DFT results

r2SCAN+rVV10 shifted to the HSE06 gap predicts that YAgRbCl6 (C2, #5) has a refractive index at 589 nm (at 35° from a) of 1.57, a refractive index at 589 nm (at 39° from c) of 1.96 and a refractive index at 589 nm (along b) of 2.05.
r2SCAN+rVV10 shifted to the HSE06 gap predicts that Pt3Fr2Te4 (Fmmm, #69) has a refractive index at 589 nm (along a) of 3.39, a refractive index at 589 nm (along b) of 3.57 and a refractive index at 589 nm (along c) of 3.54.
r2SCAN+U shifted to the HSE06 gap predicts that Ba4LaCrTi4O15 (Cmmm) has a refractive index at 589 nm (along a) of 2.37, a refractive index at 589 nm (along b) of 2.38 and a refractive index at 589 nm (along c) of 2.34.
r2SCAN+rVV10 shifted to the HSE06 gap predicts that RbLi2BiI6 (R-3) has a refractive index at 589 nm (across c) of 2.26 and a refractive index at 589 nm (along c) of 2.16.
r2SCAN shifted to the HSE06 gap predicts that Cs2(UO2)2(SeO4)3 (P-421m) has a refractive index at 589 nm (across c) of 1.74 and a refractive index at 589 nm (along c) of 1.77.
r2SCAN+rVV10 shifted to the HSE06 gap gives AlSr2GeAs (P21/m, #11) a refractive index at 589 nm (at 31° from a) of 3.52, a refractive index at 589 nm (along b) of 3.73 and a refractive index at 589 nm (at 14° from c) of 3.63.
r2SCAN+rVV10 shifted to the HSE06 gap predicts that Np2LaTl3Se6 (C2/m, #12) has a refractive index at 589 nm (perpendicular to the ab plane) of 2.82, a refractive index at 589 nm (along a) of 3.23 and a refractive index at 589 nm (along b) of 3.23.
r2SCAN shifted to the HSE06 gap gives Na2SnF6 (P42/mnm) a refractive index at 589 nm (across c) of 1.38 and a refractive index at 589 nm (along c) of 1.39.
r2SCAN shifted to the HSE06 gap gives Cd2Cu2Sr3As4 (P-3m1, #164) a refractive index at 589 nm (across c) of 3.89 and a refractive index at 589 nm (along c) of 3.83.
r2SCAN shifted to the HSE06 gap gives CeAgKF6 (P-3, #147) a refractive index at 589 nm (across c) of 2.14 and a refractive index at 589 nm (along c) of 1.95.
r2SCAN+U shifted to the HSE06 gap predicts that CrCeBO5 (C2/c, #15) has a refractive index at 589 nm (at 24° from a) of 2.33, a refractive index at 589 nm (at 45° from c) of 2.42 and a refractive index at 589 nm (along b) of 2.94.
r2SCAN+rVV10 shifted to the HSE06 gap predicts that C16H10N4O5 (C2/c, #15) has a refractive index at 589 nm (at 28° from a) of 1.68, a refractive index at 589 nm (along b) of 2.06 and a refractive index at 589 nm (at 46° from c) of 2.25.
r2SCAN shifted to the HSE06 gap gives USc2Mg3N6 (C2/m, #12) a refractive index at 589 nm (perpendicular to the ab plane) of 2.58, a refractive index at 589 nm (along b) of 2.77 and a refractive index at 589 nm (along a) of 2.79.
r2SCAN+U shifted to the HSE06 gap predicts that MnTi3Sn2P6O24 (R3, #146) has a refractive index at 589 nm (across c) of 1.91 and a refractive index at 589 nm (along c) of 1.94.
r2SCAN+rVV10 shifted to the HSE06 gap gives Cu3NbTe3Se (R3m) a refractive index at 589 nm (across c) of 3.77 and a refractive index at 589 nm (along c) of 3.60.
r2SCAN shifted to the HSE06 gap gives BaGeTeO6 (P312, #149) a refractive index at 589 nm (across c) of 1.82 and a refractive index at 589 nm (along c) of 1.80.